DFT results

TaMoCSi (R3m) by GGA-PBEsol → formation energy from the elements -0.28 eV atom⁻¹